crystal & system & method & remark & quadrupole coupling C_Q of ¹⁷O [MHz] \\
\hline
amorphous InGaZnO4 of low density (5.24 g/cm³) & O atom (bonded to 2 In and 1 Ga; 2.99 Å from the defect) at an O vacancy (charge 0; the missing O was bonded to 2 In and 2 Zn; nearest metals In at 1.5 Å, Zn at 2.3 Å, In at 2.3 Å, Zn at 3.3 Å and Ga at 3.4 Å) & HSE06 on r2SCAN geometries & such values missed their lab check; a learned potential made the glass & 5.56 \\